DFT results

Within PBE, ScInN2 (R-3m) (+3.6% equibiaxial strain in (0001), other strain components zero) is found to have a calculated E_gap of 1.67 eV.

Rb2PtF6 (P-3m1) was studied in RPBE, where its calculated E_gap equals 2.60 eV.

Ga2AlBN4 (Pm) (-3% biaxial strain in the (001) plane) was studied in HSE06@PBE, where its calculated E_gap equals 3.34 eV.

Bi2FeAlO6 (R3) was studied in B3LYP, where its calculated E_gap equals 3.30 eV.

In the lab, unstrained AlSb (zincblende, F-43m) shows a band gap of 1.6 eV (0 K). wurtzite AlSb ((0001) in-plane biaxial strain of -2.4%) was studied in PBE, where its calculated E_gap equals 0.93 eV.

YSc2In2N5 (Imm2) (+1.6% biaxial strain in the (001) plane) was studied in HSE06, where its calculated E_gap equals 2.39 eV.

LiBeBi (P63/mmc) was studied in PBEsol+D3, where its calculated E_gap equals 1.08 eV.

Within PBEsol, RuIr2VO8 (Cmm2) (lattice fixed to that of RuIr2NbO8) is found to have a calculated E_gap of 0.00 eV.

SnGeN2 (P-6m2) was studied in rev-vdW-DF2, where its calculated E_gap equals 0.00 eV.

Within B3LYP, TiGeO4 (Cmmm) ((100) in-plane biaxial strain of +2%) is found to have a calculated E_gap of 2.90 eV.

Within PBE+D3, AuLiBrI (P3m1) is found to have a calculated E_gap of 0.88 eV.

Within PBEsol, Ta3Nb3Sn2 (Pmm2) (-1% uniaxial strain along [100]) is found to have a calculated E_gap of 0.00 eV.